Calculated properties

Calculations on Al3In5P8 (#160) with optB88-vdW yield a mean electron effective mass of 0.10 m_e.
With LDA+U, we obtain for Mg6O8Sn (#225) a mean electron effective mass of 0.34 m_e.
Calculations on MgTiO3 (magnesium titanate) (#63) with r2SCAN+D3(BJ) yield a mean electron effective mass of 1.19 m_e.
Calculations on Ag2BeS4Ti (#121) with DFT (r2SCAN) yield a mean electron effective mass of 2.31 m_e.